DFT (PBEsol) run on C14 YOs2, -3% biaxial strain in the (0001) plane finished: density of states within about 0.4 eV of the Fermi energy = 0.753 states/eV per atom, strain energy per atom = 39.29 meV atom⁻¹, mean biaxial stress (tension positive) = -13.25 GPa
r2SCAN+rVV10 run on HfS3 (hafnium trisulphide) (space group No. 11), +4.5% biaxial strain in the (001) plane finished: cell volume per atom = 22 A^3/atom
DFT (PBE) run on SrTi2HfO6 (space group No. 155), at 6 GPa finished: cell volume per atom = 11 A^3/atom
PBE+SOC run on cubic rubidium trifluorocadmate, +2.25% shear strain between [001] and [110] finished: strain energy per atom = 0.566 meV atom⁻¹, σ_shear = 0.404 GPa
DFT (r2SCAN) run on Ga3TeSeS, sheet, +3% biaxial strain in its plane finished: ionization energy = 5.8 eV
PET-MAD-S 1.6 (machine-learned potential) run on SnGePCl, 2D slab, +2.25% biaxial strain in its plane finished: strain energy per atom = 4.595 meV atom⁻¹, average in-plane stress σ_2D (+ tensile, − compressive) = 1.277 N/m
DFT (LDA) run on CdGeN2 (cadmium germanium nitride) (space group No. 156) finished: Fermi-level density of states = 0.125 states/eV per atom
DFT (PBE) run on Li2PtC2 (space group No. 164) finished: density of states within about 0.2 eV of the Fermi energy = 0.022 states/eV per atom